First-principles data

r²SCAN predicts that silver ruthenium oxide (AgRuO₄) (space group I4₁/a) has a net magnetization of 0.00 μ_B/atom.
r2SCAN+rVV10 gives GaGeI (space group Cmcm) a lattice thermal conductivity along the a axis at 300 K from the Boltzmann transport equation with r2SCAN of 10.07 W m-1 K-1, a r2SCAN lattice thermal conductivity κ_L in the b direction at 300 K from the phonon Boltzmann equation of 0.75 W m-1 K-1, a r2SCAN BTE lattice thermal conductivity along c at 300 K of 6.07 W m-1 K-1, a mean free path above which phonons carry half of the heat at 300 K (Boltzmann transport, r²SCAN) of 28.4 nm, a Tr(κ_L)/3 of the isotopically pure material at 300 K (BTE, r2SCAN functional) of 5.73 W m-1 K-1 and a 4ph scattering rate Γ_4ph normalised by the total rate for heat-carrying modes at 300 K (BTE with r2SCAN force constants) of 19.4 %.
r²SCAN gives PrAuIn intermetallic (space group P6̄2m) an elastic shear modulus of 31 GPa and a Young's modulus of elasticity of 83 GPa.
HSE gives Li₂Si₂O₅ (space group Ccc2) a calculated direct gap E_g^dir of 7.24 eV.